Within the study of doping limits (r2SCAN+rVV10, against HSE06's band edges), RbInTe2 (I4/mcm) is found to have an n-type doping limit below the CBM of -0.389 eV.
CsNdZnTe3 (Cmcm) was studied in the study of doping limits (r2SCAN+rVV10, against HSE06's band edges), where its n-type doping limit below the CBM equals 0.24 eV, its p-type dopability limit above the valence band edge equals -0.13 eV and its larger of the n-type and p-type doping limits equals 0.24 eV.
Within the study of doping limits (r2SCAN, against HSE06's band edges), Li2SnSiS4 (I-42m) is found to have an n-type doping limit below the CBM of 1.19 eV.
Ag2BeSiTe4 (I-4) was studied in the study of doping limits (r2SCAN+rVV10, against HSE06's band edges), where its n-type doping limit below the CBM equals 1.05 eV and its p-type dopability limit above the valence band edge equals -0.14 eV.
wurtzite-derived Zn2PN3 was studied in the study of doping limits (r2SCAN, against HSE06's band edges), where its n-type doping limit below the CBM equals 0.74 eV, its p-type dopability limit above the valence band edge equals 0.47 eV and its larger of the n-type and p-type doping limits equals 0.74 eV.
Within the study of doping limits (r2SCAN, against HSE06's band edges), Lu2TiO5 (Ama2) is found to have an n-type doping limit below the CBM of 0.60 eV and a p-type dopability limit above the valence band edge of 1.84 eV.
Within the study of doping limits (r2SCAN+rVV10, against HSE06's band edges), MgInGaTe4 (I-4) is found to have an n-type doping limit below the CBM of 0.66 eV and a p-type dopability limit above the valence band edge of 0.74 eV.
Within the study of doping limits (r2SCAN, against HSE06's band edges), Sr2CuGaO3S (P4/nmm) is found to have an n-type doping limit below the CBM of 1.11 eV, a p-type dopability limit above the valence band edge of -0.19 eV and a lower of the n-type and p-type doping limits of -0.19 eV.
KBaPrWO6 (F-43m) was studied in the study of doping limits (r2SCAN, against HSE06's band edges), where its n-type doping limit below the CBM equals 0.48 eV and its p-type dopability limit above the valence band edge equals 2.29 eV.
Within the study of doping limits (r2SCAN+rVV10, against HSE06's band edges), chalcopyrite MgSiAs2 (I-42d) is found to have an n-type doping limit below the CBM of 0.04 eV, a p-type dopability limit above the valence band edge of 0.04 eV and a larger of the n-type and p-type doping limits of 0.04 eV.
Within the study of doping limits (r2SCAN+rVV10, against HSE06's band edges), Al2GeTe (I-42d) is found to have an n-type doping limit below the CBM of 0.263 eV and a p-type dopability limit above the valence band edge of 0.22 eV.
In5As3Se3 (Pmm2) was studied in the study of doping limits (r2SCAN+rVV10, against HSE06's band edges), where its n-type doping limit below the CBM equals -0.43 eV and its p-type dopability limit above the valence band edge equals 0.46 eV.